amorphous In-Ga-Zn-O (In:Ga:Zn = 3:1:2), nearest metal to an H on metal at an O vacancy holding one H (charge -1; with two electrons trapped on metals) by HSE06 ΔSCF on r2SCAN geometries (remark: not checked against measurements; a learned potential made the glass; some sites may ionize in a larger cell; most sites are probably less stable than at charge +1) → scatter (1σ) of the core-level Zn 2p binding-energy shift (over 4 sites where that is Zn) 0.16 eV
amorphous In-Ga-Zn-O (In:Ga:Zn = 5:1:6), metal with a share of the trapped electrons at an O vacancy holding one H (charge -1; with two electrons trapped on metals) by LAK ΔSCF on r2SCAN geometries (remark: not checked against measurements; a learned potential made the glass; most sites may ionize in a larger cell; most sites are probably less stable than at charge +1) → scatter (1σ) of the core-level Zn 2p binding-energy shift (over 5 sites where that is Zn) 0.20 eV
non-crystalline InGaZnO$_4$ formed by cooling at 270 kelvin per picosecond, metal with a share of the trapped electrons at an O vacancy holding one H (charge -1; with two electrons trapped on metals) by HSE06 ΔSCF on r2SCAN geometries (remark: not checked against measurements; a learned potential made the glass; most sites may ionize in a larger cell; most sites include a lasting rearrangement of the glass; most sites are probably less stable than at charge +1) → scatter (1σ) of the core-level Zn 2p binding-energy shift (over 9 sites where that is Zn) 0.33 eV
a-InZnO (In:Zn = 1:3), metal atom (of those within 4 Å) whose 1s level changes most at interstitial H (charge +1) by LAK ΔSCF on r2SCAN geometries (remark: not checked against measurements; a learned potential made the glass; some sites include a lasting rearrangement of the glass) → scatter (1σ) of the core-level Zn 2p binding-energy shift (over 15 sites where that is Zn) 0.34 eV
amorphous In-Ga-Zn-O (In:Ga:Zn = 1:3:2), metal atom (of those within 4 Å) whose 1s level changes most at an O vacancy (charge +2) by HSE06 ΔSCF on r2SCAN geometries (remark: not checked against measurements; a learned potential made the glass; most sites include a lasting rearrangement of the glass) → scatter (1σ) of the core-level Zn 2p binding-energy shift (over 9 sites where that is Zn) 0.63 eV
amorphous In-Ga-Zn oxide (In:Ga:Zn = 4:1:1), random atom, defect-free by HSE06 ΔSCF on r2SCAN geometries (remark: not checked against measurements; a learned potential made the glass) → scatter (1σ) of the core-level Zn 2p binding-energy shift (over 8 sites) 0.24 eV, core-level Zn 2p binding-energy shift (relative to its element's mean in the defect-free film, mean over the 5 sites where it's bonded to 4 O) 0.02 eV, core-level Zn 2p binding-energy shift (relative to its element's mean in the defect-free film, mean over the 3 sites where it's bonded to 5 O) -0.11 eV
amorphous In-Ga-Zn oxide (In:Ga:Zn = 1:1:2), metal with a share of the trapped electrons at an O vacancy holding one H (charge -1; with two electrons trapped on metals) by HSE06 ΔSCF on r2SCAN geometries (remark: not checked against measurements; a learned potential made the glass; most sites may ionize in a larger cell; some sites include a lasting rearrangement of the glass; most sites are probably less stable than at charge +1) → scatter (1σ) of the core-level Zn 2p binding-energy shift (over 6 sites where that is Zn) 0.20 eV
amorphous In-Ga-Zn oxide (In:Ga:Zn = 2:1:2), metal atom (of those within 4 Å) whose 1s level changes most at interstitial H (charge +1) by LAK ΔSCF on r2SCAN geometries (remark: not checked against measurements; a learned potential made the glass; some sites aren't minima in HSE06; some sites include a lasting rearrangement of the glass) → scatter (1σ) of the core-level Zn 2p binding-energy shift (over 7 sites where that is Zn) 0.24 eV
a-GaZnO (Ga:Zn = 1:5), metal with a share of the trapped electrons at interstitial H (charge -1; with two electrons trapped on metals) by HSE06 ΔSCF on r2SCAN geometries (remark: not checked against measurements; a learned potential made the glass; some sites may ionize in a larger cell; most sites include a lasting rearrangement of the glass; most sites are probably less stable than at charge +1) → scatter (1σ) of the core-level Zn 2p binding-energy shift (over 12 sites where that is Zn) 0.34 eV